Simulation summary

PBEsol at r²SCAN's lattice run on β-N4Si3, C interstitial defect (C(i)), charge +1, C1 symmetry, local vibrational mode: the 2nd highest of 2, mostly of atoms other than the defect's C, in a phonon gap (remark: its lab check passed, but had no case like this; may lie within the host's longitudinal optical band) finished: wave number within the harmonic approximation = 744 cm⁻¹
B2GP-PLYP-D3(BJ)//ωB97X-D3(BJ) run on gas-phase dissociative electron attachment e⁻ + AlMe2(OSiMe3) → AlMe2 + OSiMe3⁻ (remark: not checked against measurements) finished: thermochemical onset at 0 K = 2.98 eV
r2SCAN meta-GGA run on calcium interstitial in amorphous Si3N4, defect charge 0, energetically preferred site of each cell, arithmetic mean over cells (remark: this method missed its lab check; a learned potential made the glass; the guest binds to a flaw of the glass in some cells) finished: nearest-neighbour distance from Ca = 2.30 Å
PBEsol + non-self-consistent spin-orbit coupling on rescaled r²SCAN geometries run on IrAl (space group Pm-3m), free-standing 1.85 nm diameter [100] nanowire, 60 atoms per repeat, as Al30Ir30, 300 K, current along the wire (remark: not checked against measurements; the k-mesh may miscount a channel) finished: ballistic conductance Gb = 21.8 G₀, conductance per unit cross-section in the ballistic limit = 0.630 ×10¹⁵ S/m², area-normalized ballistic conductance relative to bulk = 1.93, fraction of bulk conductivity at the same constant scattering time = 1.52
r2SCAN meta-GGA run on amorphous InGaZnO_x (In/Ga/Zn molar ratio 1/1/4), Zn atom (bonded to 3 O; to 4 O without the defect; 3.81 Å from the defect) at an O vacancy holding one H (charge +1; as H on metal; the missing O was bonded to 1 In and 2 Zn; nearest metals Zn at 1.8 Å, In at 2.0 Å, Zn at 3.0 Å, Zn at 3.1 Å and Ga at 3.1 Å) (remark: not checked against measurements; a learned potential made the glass; without the cell's charged background, about 0.2 eV higher per unit of positive charge; with the core hole its sign may differ) finished: Zn 1s binding energy shift without final-state effects, relative to the Zn average in the defect-free film = 0.90 eV, initial-state Zn 1s core-level binding energy shift relative to the same atom in the defect-free structure = 0.07 eV
r2SCAN meta-GGA run on Ga-Zn-O in the amorphous phase (Ga:Zn at. ratio 2:1), Zn atom (neighbours O at 1.82 and 1.92 Å; H at 1.58 Å; nearest metal Zn at 2.78 Å; 1.58 Å from the defect) at interstitial H (charge -1; as H on metal; nearest metals Zn at 1.6 Å, Zn at 1.7 Å, Zn at 2.4 Å, Zn at 2.8 Å and Ga at 3.5 Å) (remark: such values missed their lab check; a learned potential made the glass; usually not the lowest form at this charge; includes a lasting rearrangement of the glass) finished: ⁶⁷Zn C_Q = 56.6 MHz, quadrupolar asymmetry parameter ηQ = 0.42
HISS run on a regular Al-O bond near the interface of amorphous Al2O3 on amorphous In3GaZn2O8, 2.8 Å into the amorphous Al2O3 from interface 2, total charge 0, reaction: among the atoms of Al-O + HF, a step that breaks O-Al, Al-O, Al-O and O-H and forms Al-O, Al-O and O-H (remark: one path at one site in one model; a more direct path may be much lower; more than one step, with one saddle converged; not checked against measurements) finished: Ea,fwd = 0.50 eV, ETS − EFS = 1.11 eV
rev-vdW-DF2//r²SCAN+rVV10 run on initially clean AlN(10-10) with 6.5 adsorbed HBr molecules per nm², lateral cell area of 0.93 nm² finished: change in the vacuum level from the unmodified surface, with potentials aligned deep in the slab = 1.90 eV
PBEsol ΔSCF on r²SCAN+rVV10 geometries run on α-cristobalite SiO2 (101) with silanol number αOH = 4.9 nm⁻² (single silanols), Al atom (in C4H10AlO; bonded to O and C, and to 2 O of the surface) of the adsorbed product of the step O-H* + AlMe2(OiPr) → O-AlMe(OiPr)* + CH4, surface coverage 0.61 nm⁻² (remark: not checked against measurements; the product may have lower forms) finished: Al 2p3/2 binding energy shift vs. gaseous dimethylaluminum isopropoxide (reference Al bonded to O and 2 C) = -0.08 eV
ωB97M-V/C-PCM//B3LYP-D4 run on the aqueous cleavage of the Si-N bond of Si(NH2)3-NHSiF3 (a cluster model of silicon nitride) by H3PO4, 3 further explicit waters, etchant at 1 mol/L, associative path (remark: this method missed its lab check) finished: Int3 adduct free energy vs. free reactants (25 °C) = 7.1 kJ/mol, ΔG‡ of TS4 (Si–N bond scission) measured from the separated reactants at 25 °C = 2.7 kJ/mol, ΔG(separated reactants → product complex) at 25 °C = -46.9 kJ/mol
ωB97X-D3(BJ) run on transition state of the gas-phase reaction HfCp2Cl2 + SiH(OSiH3)3 → Hf(Si(OSiH3)3)CpCl2 + CpH, singlet path; second reactant: a molecular model of a hydride; surface modeled: silica finished: absolute value of the imaginary frequency = 211 cm⁻¹, length of the additional Hf-H bond between the two reactants = 2.13 Å, Mayer bond order (MBO) of the additional Hf–H bond linking the reactants = 0.12, length of the additional Cl-Si bond between the two reactants = 2.84 Å, Mayer bond order (MBO) of the additional Cl–Si bond linking the reactants = 0.17, Hirshfeld fragment charge (first reactant) = 0.30 e
PBEsol + Boltzmann transport with electron-phonon scattering run on cubic GaLi2Pd (space group F-43m) (remark: the same calculation in r2SCAN missed its lab check on Hall coefficients for a constant mean free path) finished: weak-field ordinary Hall coefficient at 295 K = 0.742 ×10⁻¹⁰ m³/C, 295 K carrier Hall mobility (phonon scattering only) = 9.0 cm² V⁻¹ s⁻¹
DFT-LDA run on anatase phase of TiO2, (001) film clamped to the lattice of LaNiO3, space group I41/amd, the ideal anatase cell's axes a ≤ b (remark: the same calculation in r2SCAN+rVV10 missed its lab check; r2SCAN+rVV10 missed a lab check of how strain shifts anatase's soft mode) finished: frequency of the soft mode polarized along a = 233 cm⁻¹, wavenumber of the soft transverse optical phonon polarised along b = 233 cm⁻¹, soft TO mode frequency for E ∥ c = 350 cm⁻¹, ratio of the soft-mode dielectric strength to the ionic permittivity along a = 0.80, proportion of the ionic dielectric response along b arising from the soft phonon = 0.80, fractional soft-mode contribution to ε_ion along c = 1
r²SCAN+rVV10 run on organosilicate glass (SiCOH) in porous form (methyl:Si = 2:3, cell formula Si27C18O45H54), one HCl molecule, most stable site in a single supercell, center 2.9 Å from the nearest unperturbed host atom, shortest guest–host distance d(H–O) = 1.89 Å, static (remark: the glass is a bond-switching model) finished: net charge of the molecule from Bader analysis = -0.02 e, length of the intramolecular bond (r_intra) = 1.298 Å, displacement of the most displaced atom of the amorphous host = 0.11 Å, glass-network distortion energy ΔE_dist = 0.02 eV
r²SCAN+rVV10//rev-vdW-DF2 run on reaction Ta(N(CH3)2)(NH2)* → Ta(HN(CH3)2)(NH)* on N-terminated ε-TaN(10-11) (remark: the same calculation in rev-vdW-DF2 missed its lab check) finished: energy barrier for the surface reaction from the adsorbed initial state = 1.64 eV
HSE06 on r²SCAN geometries run on heavily lead-doped germanium (Fd-3m, 3.12% of sites substituted, 1.4×10²¹ cm⁻³), non-SOC calculation, ordered array of neutral impurities, host at its undoped r2SCAN lattice constants, conduction band edge defined at L (remark: not checked against measurements) finished: energy shift of the top of the valence band on doping, with the cores of the host atoms lined up = 0.080 eV, unfolded spectral weight of the valence band maximum = 96 %, Pb share of the VB edge = 5.0 %, doping-induced conduction band edge shift (aligned at the host cores) = 0.006 eV, remaining spectral weight at the bottom of the conduction band = 96 %, lead character of the conduction band edge = 3.1 %
optB88-vdW//rev-vdW-DF2 run on the reaction Ti(CH3CH(CH3)O)* → Ti(CH3C(CH3)O)* + H* on N/Ti-terminated TiN(100) (remark: this method puts whole depositions too far uphill) finished: reaction energy at infinite separation of the adsorbed species = 0.90 eV
r²SCAN+rVV10 run on slab model of the tetragonal HfO2 (001) surface (P42/nmc, free-standing, 6 cation layers), atomic oxygen chemisorbed as peroxide, 2 per side in each 25 Å² surface cell, axes of the 3.6 × 3.6 × 5.2 Å cell (remark: not checked against measurements; only metastable; rough) finished: triplet energy relative to the singlet = 3.4 eV
ωB97M-V//ωB97X-D3(BJ) run on gaseous TiF(OH)2, name: fluorodihydroxotitanium finished: contribution of titanium 3d atomic orbitals to the molecular orbital holding the excess electron in the relaxed anion = 63 %, contribution of titanium 4s atomic orbitals to the molecular orbital holding the excess electron in the relaxed anion = 31 %, rms radius of the added electron's orbital at the anion equilibrium geometry = 1.7 Å
DFT (PBEsol) run on orthorhombic Ga3Ni5 (space group Cmmm), with lattice parameters ordered a < b (remark: not checked against measurements) finished: specific Sharvin conductance, (001) plane = 0.594 ×10¹⁵ S/m², specific Sharvin conductance, (100) plane = 0.645 ×10¹⁵ S/m², specific Sharvin conductance, (010) plane = 0.499 ×10¹⁵ S/m², specific Sharvin conductance, (110) plane = 0.576 ×10¹⁵ S/m², specific Sharvin conductance, (101) plane = 0.598 ×10¹⁵ S/m², specific Sharvin conductance, (011) plane = 0.586 ×10¹⁵ S/m²
TASK on r²SCAN+rVV10 geometries run on short-circuited capacitor of tetragonal P4mm PbTiO3(001) with TiN(001) electrodes, 17 cation planes thick, ending in TiO2, rock-salt TiN strained to fit the film, abrupt single-domain model (remark: not checked against measurements; the electrode is strained by up to 8.1%; sensitive to the k-mesh; carriers spilled into the film in r2SCAN+rVV10, so barriers and fields reflect a pinned band edge, not the interface) finished: internal electric field along the film normal (positive along the polarization) = -1.1 MV/cm
r2SCAN meta-GGA run on amorphous form of In2O3, O atom (bonded to 3 In; 2.29 Å from the defect) at interstitial H (charge +1; as a hydroxyl; nearest metals In at 2.5 Å, In at 2.6 Å, In at 2.7 Å, In at 2.8 Å and In at 3.0 Å) (remark: such values missed their lab check; a learned potential made the glass) finished: electric quadrupole coupling constant C_Q of the O-17 nucleus = 5.09 MHz, quadrupolar asymmetry parameter ηQ = 0.65
rev-vdW-DF2//r²SCAN+rVV10 run on atomic Cl adsorbed on bare rutile GeO2(110), coverage of 0.93 nm⁻² (remark: not checked against measurements; depends on the slab's thickness) finished: adsorption energy, defined as E(adsorbate/surface) − E(surface) − E(free adsorbate) = -1.20 eV, adsorption energy relative to ½ Cl2 = 0.21 eV
RPBE run on adsorbed Ni cluster of size n = 4 on Al(111), lowest-energy isomer identified, without surface reaction (remark: the same calculation in r2SCAN+rVV10 missed its lab check; a larger cell may hold a lower, longer shape; rests on an intact structure that is metastable against reacting with the surface) finished: Eb = [n E_adatom/slab − E_cluster/slab − (n − 1) E_slab]/n = 0.27 eV, E_detach (one atom to an isolated adatom) = 0.25 eV, energy per atom relative to the bulk metal = 0.21 eV, cohesive energy per atom of the adsorbed cluster, including its bonding to the surface, vs. free atoms (positive = bound) = 3.93 eV, fragmentation energy into adsorbed clusters of 2 and 2 atoms = 0.46 eV